{"formula": "AlAuTe₂", "sg": "P1", "xc": "DFT-HSE06", "computed band gap [eV]": 1.59}